DFT results

- protonolysis reaction SiCl(NH2)3(g) + NH3(g) → Si(NH2)4(g) + HCl(g): PBE0-D3(BJ)//ωB97X-D3(BJ) reaction enthalpy at 298 K 44.3 kJ/mol
- Si–Ge bond cleavage in SiH(GeH3)2-GeH3 (SiGe cluster model) by HF2⁻ and NH4⁺ in aqueous solution, 3 further explicit waters, etchant at 1 mol/L, its parts already together, associative path: PBE0-D3(BJ)/SMD//B3LYP-D4 (remark: this method missed its lab check; ωB97M-V's barriers for Ge and SiGe are far above those from measured etch rates) Gibbs energy barrier at 25 °C (largest rise from the reactants or any minimum reached first) 104.3 kJ/mol, log10 of the Eyring rate per bond in s⁻¹ (25 °C, 1 mol/L of preassociated etchant) -5.5
- Pt (space group Fm-3m), S_i center, most stable site, S taken from H2S with release of H2: r2SCAN+rVV10 on rescaled r2SCAN geometries (remark: not checked against measurements; run without spin, though r2SCAN would give the crystal moments; the small cell strains the interstitial, raising its energy) solution energy (without zero-point energy) 2.62 eV, solution energy (with zero-point energy from r2SCAN) 2.57 eV
- the aqueous cleavage of the Sn-O bond of Sn(OH)-OSnOH (a cluster model of SnO) by H2O2 (keeping its O-O bond), 3 further explicit waters, etchant at 1 mol/L, a path on which the metal first binds the new group: LC-ωPBE-D3(BJ)/SMD//B3LYP-D4 (remark: this method missed its lab check; the metal has fewer neighbors than in many solids, so may react far more easily than its film; the metal may hold too few waters; ωB97M-V's barriers on metals are below measured ones; forms with a further bridge, which can be much lower, were left out) Gibbs energy barrier at 25 °C (largest rise from the reactants or any minimum reached first) 38.4 kJ/mol, log10 of the Eyring rate per bond in s⁻¹ (25 °C, 1 mol/L of etchant) 6.1
- dissociation of adsorbed WOCl4 into adsorbed WOCl3 and Cl on H-covered, Si-terminated tetragonal WSi2(112) (7.2 H nm⁻²), 1.24 nm² cell: rev-vdW-DF2 (remark: this method missed its lab check on clean surfaces' barriers; the layer rearranges into a higher form than its reference, and a lower one may exist; any barrier to entering the layer is left out; DFT didn't follow the whole path) energy of the transition state relative to the gas-phase reactant -0.79 eV
- hydroxylated (010) surface of β-Ga2O3 with terminal and bridging OH densities of 5.8 and 5.8 nm⁻², respectively, reaction O-H* + Sn(iPr)(NMe2)3 → O-Sn(iPr)(NMe2)2* + HNMe2 (first ligand exchange), 1.37 nm² cell: transition-state theory on HSE06-D3(BJ)//r2SCAN+rVV10 (remark: r2SCAN+rVV10 missed its lab check on barriers; a lower path may exist) log10 of the rate constant of crossing the barrier in s⁻¹ (from the adsorbed state, 100 °C) 11.0, log10 of the rate constant of crossing the barrier in s⁻¹ (from the adsorbed state, 200 °C) 11.4, log10 of the rate constant of crossing the barrier in s⁻¹ (from the adsorbed state, 300 °C) 11.7, log10 of the rate constant of crossing the barrier in s⁻¹ (from the adsorbed state, 400 °C) 11.9
- amorphous oxide with a metal composition of In:Ga:Zn = 1:4:1, O atom (bonded to 3 In and 1 Ga; 3.71 Å from the defect) at an O vacancy holding one H (charge +1; as H on metal; the missing O was bonded to 1 In, 2 Ga and 1 Zn; nearest metals Ga at 1.8 Å, In at 2.3 Å, Ga at 2.8 Å, Zn at 2.9 Å and Zn at 3.2 Å): HSE06 on r2SCAN geometries (remark: such values missed their lab check; a learned potential made the glass) quadrupole coupling C_Q of ¹⁷O 3.33 MHz
- CH3CH2I on Mo(110) with 5.3 preadsorbed Br atoms per nm², 1.12 nm² cell: rev-vdW-DF2 (remark: this method missed its lab check on clean surfaces) adsorption energy (negative if bound) -0.89 eV, change in adsorption energy from the clean surface (positive if weaker) 0.51 eV
- gaseous WCl5(py)⁺, singlet, cation of: pentachloro(pyridine)tungsten: ωB97X-D3(BJ) largest Cl-W-N angle 180 degrees
- Ir (space group Fm-3m), cleavage fracture on a (111) plane decorated with Mn_Ir substitutional defects, 3.91 Mn per nm² or 1 per 4 primitive cells of the plane, neutral cell, cut between atomic planes 2.22 Å apart: r2SCAN rigid separation energy (at a rigid opening of 0.25 Å) 0.518 J/m², rigid separation energy (at a rigid opening of 0.45 Å) 1.288 J/m², rigid separation energy (at a rigid opening of 0.65 Å) 2.078 J/m², rigid separation energy (at a rigid opening of 0.9 Å) 2.931 J/m², rigid separation energy (at a rigid opening of 1.4 Å) 4.059 J/m², rigid separation energy (at a rigid opening of 2.2 Å) 4.792 J/m²
- bare GaN(10-10), I atom (in H2ISi; bonded to Si, and to Ga of the surface) of reacted SiH2I2 (split into H2ISi (on Ga and N) and I (on Ga)), coverage 1.01 per nm²: PBEsol ΔSCF on r2SCAN+rVV10 geometries (remark: not checked against measurements; other products may be lower) core-level I 3d5/2 binding-energy shift (relative to I bonded to Si in gaseous SiH2I2) -1.13 eV
- aqueous-phase silicon–nitrogen bond hydrolysis assisted by NH3 in silicon nitride modeled as the Si(NH2)2F-N(SiH3)2 cluster, 3 further explicit waters, etchant at 1 mol/L, associative path: PBE0-D3(BJ)/SMD//B3LYP-D4 (remark: this method missed its lab check; in ωB97M-V/SMD it lies below a neighboring minimum, so is no barrier from that side) Gibbs energy of the second transition state relative to the separated reactants (H transfer, 25 °C) 28.3 kJ/mol, Gibbs energy of the third transition state relative to the separated reactants (H transfer, 25 °C) 13.6 kJ/mol, Gibbs energy of the fourth transition state relative to the separated reactants (H transfer, 25 °C) 23.7 kJ/mol, Gibbs energy of the sixth transition state relative to the separated reactants (H transfer, 25 °C) 26.1 kJ/mol